Computed values

Calculations on the recoil ejection of TiO from the surface of initially bare TiN(100), then modified (N replaced by 2 O: 2.8 per nm²) (kick along the outward normal to the group TiO as a whole, which has 3 Ti-N and 2 Ti-O bonds to the surface and whose Ti lies 1.64 Å below the highest atom, 0.71 nm² cell at 0 K, one trajectory after a recoil of 6.981 eV) with r²SCAN molecular dynamics yield a force pulling the TiO back (at 152.31 fs) of 0.26 eV/Å.